Computed values

PBE run on alpha-MoGe2(100), 12.6 Å slab finished: density of states within about 0.2 eV of the Fermi level = 0.478 states/eV per atom
PBEsol run on TaSi2, thin (0001)-oriented layer, ~9 Å thick, outermost Si replaced by Sn finished: density of states within about 0.2 eV of the Fermi level = 0.704 states/eV per atom
PBEsol run on ZrN, thin (10-10)-oriented layer, ~8 Å thick, outermost Zr replaced by Hf finished: density of states within about 0.2 eV of the Fermi level = 0.377 states/eV per atom
PBEsol run on PtS2(001) [Pnnm, orthorhombic], 9.2 Å slab finished: density of states within about 0.2 eV of the Fermi level = 0.513 states/eV per atom